DFT results

Formula  Space group  Case  Method  Result
InP (indium phosphide)  -  arsenic substituting for indium (As_{In}), charge 0, atom: P with 1 As at 2.51 Å and 3 In at 2.57 Å, 2.5 Å from the defect  r2SCAN  ground-state Bader charge of P -0.71 e; P Bader charge variation ΔQ with respect to the perfect lattice 0.11 e
4H-silicon carbide  P6_3mc, No. 186  complex of oxygen substituting for carbon and phosphorus substituting for silicon (O_{C}–P_{Si}), 4H polytype, charge +1, on the Si site with 4 C at 1.88 to 1.89 Å and the C site with 4 Si at 1.88 to 1.90 Å, atom: P with 3 C at 1.84 to 1.85 Å, part of the defect  r2SCAN  ground-state Bader charge of P 1.34 e